DFT results

Within HSE, Ru substituting for Ag (Ru_Ag) in chalcopyrite AgAlTe₂ (x_Ru = 10%) is found to have a computed largest gap near EF of 1.701 eV, a computed HOMO-LUMO energy gap ΔEHL of 1.701 eV, a total spin moment ms of the cell of 3 μB and a highest spin magnetic moment among all atomic sites of 2.231 μB. In the lab, undoped AgAlTe2 (chalcopyrite, I-42d) shows a band gap of 2.27 eV (direct).